Calculated properties

[LAK on r2SCAN geometries] amorphous ternary oxide containing gallium and zinc in a mole ratio of 5 to 1, O atom (bonded to 2 Ga and 1 Zn; 3.69 Å from the defect) at an O vacancy (charge 0; the missing O was bonded to 2 Ga and 1 Zn; nearest metals Ga at 1.6 Å, Ga at 1.8 Å, Zn at 2.5 Å, Ga at 3.0 Å and Ga at 3.3 Å) (remark: such values missed their lab check; a learned potential made the glass): quadrupole coupling C_Q of ¹⁷O = 5.00 MHz
[HSE06 ΔSCF on r2SCAN geometries] amorphous In-Ga oxide (In:Ga = 3:1), O atom (neighbours Ga at 1.92 Å (which has 4 O), In at 2.07 Å (5 O), In at 2.24 Å (6 O)), defect-free, quenched sample 3 (remark: not checked against measurements; a learned potential made the glass): core-level O 1s binding-energy shift (relative to its element's mean in the defect-free film) = 0.42 eV